With r2SCAN+rVV10, we obtain for BeLiF3 [Cc, No. 9] a density of 2.10 g/cm³, an energy above competing phases of 50 meV/atom and a cohesive energy of 5.00 eV/atom. Calculations on Na(NH3)I [Cc] with rev-vdW-DF2 yield a calculated least direct gap of 3.48 eV. Calculations on Pb3Te2Br2 [C2/m, No. 12] with r2SCAN+rVV10 yield a density of 6.82 g/cm³, an energy above competing phases of 49 meV/atom and a cohesive energy of 3.13 eV/atom. Calculations on W2InLiO8 [C2/c, No. 15] with r2SCAN yield a static permittivity of 15.